Calculated properties

Task: estimate the DFT-HSE06 result for a defect pair of substitutional magnesium on the zirconium site and substitutional silicon on the zirconium site in baddeleyite (zirconium(IV) oxide) (charge -1, spin 1/2, about C1 symmetry, nucleus: Zr with 7 O at 2.09 to 2.19 Å, 2.09 Å from the atom with the most spin) (remark: this charge is never the stable one; the isotropic part is numerically unsure by about 3 MHz; the isotropic part lacks core polarization).
Answer: isotropic hyperfine parameter a for zirconium-91 13.2 MHz